| compound | space group | system | method | remark | result |
|---|---|---|---|---|---|
| monoclinic HfO2 | - | carbon–tantalum complex (C_{O}–Ta_{Hf}), charge 0, spin 1/2, on the O site with 4 Hf at a mean 2.20 Å, about C1 symmetry, nucleus: C with 1 Ta at 2.03 Å and 3 Hf at 2.25 to 2.34 Å, part of the defect and with the most spin | hybrid DFT (HSE06) | this charge is never the stable one | A_iso(¹³C) 29.2 MHz; dipolar part of the ¹³C hyperfine interaction, (A∥ − A_iso)/2 57.6 MHz; spin density integrated over the atom's Voronoi cell 0.692 electrons; atomic s spin population ρs (PAW sphere) 0.016 electrons; p-projected spin magnetization within the atom's PAW sphere 0.337 electrons |
| C | Fd-3m | Ge on C's site next to a vacancy of C, charge 0, spin 1, about D3d symmetry, nucleus: C with 4 C at 1.53 to 1.55 Å, 2.44 Å from the atom with the most spin, mean of 12 alike | r²SCAN on HSE06 geometries | in a test radical the isotropic part was over 25% off the all-electron value | A_iso(¹³C) 5.27 MHz; dipolar part of the ¹³C hyperfine interaction, (A∥ − A_iso)/2 1.37 MHz |